Simulation summary

Calculations on trigonal Mg6Ca2SrN6 in P-3m1 with r2SCAN yield a calculated Kane energy EP of the lowest direct interband transition of 3.90 eV.